Calculated properties

A sheet of Zr3S2Se4 [C2/m] (3 layers) was studied in TM, where its calculated band gap equals 0.63 eV. Within PBEsol, Ag5Pt7 [P2/m, No. 10] is found to have an elastic Debye temperature of 249.0 K. Within PBEsol+DMFT, LaCoAs2 [I4/mmm] is found to have a largest lasting moment of a d shell in the paramagnet of 0.477 μB and a largest instantaneous moment of a d shell of 1.467 μB. Within TM, AlGePt4Sc2 [Amm2, No. 38] is found to have a density of states within about 0.4 eV of the Fermi level of 0.313 states/eV per atom. F6FeY [Fm-3m, No. 225] was studied in r2SCAN+rVV10, where its largest spin moment on one atom equals 4.205 μB. A neutral Ir-on-Ca antisite (15-fold site) in Ca3Ir2Si4 [C2/m] (27-atom cell) was studied in r2SCAN+SOC, where its density of states within about 0.4 eV of the Fermi level equals 0.370 states/eV per atom. InGa3As2Sb2 [Cm] was studied in HSE06, where its formation energy equals -0.28 eV per atom. A (010) slab of Ag3Al3Co2 [Cm, No. 8] (film thickness 4.3 Å) was studied in r2SCAN, where its density of states within about 0.2 eV of the Fermi level equals 0.368 states/eV per atom, its spin polarisation near the Fermi level equals -15.05 % and its largest spin moment on one atom equals 1.985 μB. Within MACE-MPA-0 (machine-learned potential), a (111) slab of NNi8 [Fm-3m, No. 225] (film thickness 4.1 Å) is found to have a surface energy of 1.91 J/m². Ag6AsPSe8 [Pm, No. 6] was studied in PET-MAD-S 1.6 (machine-learned potential), where its transverse speed of sound in a polycrystal equals 1.455 km/s and its elastic Debye temperature equals 167.4 K. Ni_Cr in CaCrH6Na [F-43m, No. 216] (1/4 substitution) was studied in r2SCAN-L (remark: doubtful: the moment doesn't fit the electron count, so bands are partly filled on this k-mesh), where its net spin moment of the cell equals 9.333 μB and its largest spin moment on one atom equals 2.768 μB. P_O (next to 1 W) in wolframite-type MgO4W [P2/c, No. 13] (1/16 substitution) was studied in PBEsol+SOC, where its net spin moment of the cell equals 0.983 μB, its largest spin moment on one atom equals 0.549 μB and its largest orbital moment on one atom, in size equals 0.072 μB. Within HISS, a (100) slab of BeHg2Te3 [Cmc21, No. 36] (film thickness 19.6 Å) is found to have a calculated band gap of 1.90 eV. Within rVV10, CuO3Si [Pmma, No. 51] (remark: not the ground state) is found to have a largest spin moment on one atom of 0.665 μB. Within MS-PBEl, neutral Va_Al in AlCuF6 [R-3, No. 148] (32 atoms/cell) is found to have a calculated widest gap near the Fermi level of 0.662 eV and a calculated gap between filled and empty levels of 0.662 eV. Within PBEsol, neutral Sn_i in BiSn3Te4 [R-3m, No. 166] (32-atom cell, μi = μi(pure element)) is found to have a formation energy of 1.94 eV. Within r2SCAN, a (100) slab of Ag2Au2La [I4/mmm, No. 139] (film thickness 10.0 Å) is found to have a mean distance to the nearest neighbour of 2.840 Å, a distance between the film's outermost nuclei of 8.100 Å and a shortest distance between two atoms of 2.726 Å. Neutral Va_Cr in Al2Cr2V3 [R-3m, No. 166] (28-atom cell, μi = μi(pure element)) was studied in GAM (remark: doubtful: it includes the strain energy of another functional's geometry), where its formation energy equals 3.24 eV. Se8TaZr3 [R-3m, No. 166] was studied in r2SCAN+rVV10, where its density of states within about 0.4 eV of the Fermi level equals 0.306 states/eV per atom. The (11-20) surface of Ti4SnN2O [P-6m2] (7.6 Å film) was studied in HSE06, where its density of states within about 0.2 eV of the Fermi level equals 0.379 states/eV per atom. Within PBEsol, a neutral Co-on-Rh antisite in RhCo2Al3 [P4/mmm] (24-atom cell) is found to have a mean outward shift of the defect site's first shell of neighbours of -0.038 Å and a largest shift of a host atom of 0.038 Å. Within PBEsol, CaIr4Zn8 [I4/mmm, No. 139] is found to have an elastic constant C33 of 286.1 GPa, an elastic constant C44 of 70.64 GPa and a Poisson's ratio (Hill average) of 0.300. Within r2SCAN+SOC, Sn_Al in AlSc3Zn8 [R3m, No. 160] (1/4 substitution) is found to have a density of states within about 0.4 eV of the Fermi level of 0.631 states/eV per atom. Within r2SCAN+D3(BJ)+SOC, Mo substituting for Ti (8-fold site) in Ti5CuSb3 [P63/mcm] (1 in 20) is found to have a density of states within about 0.4 eV of the Fermi level of 0.660 states/eV per atom.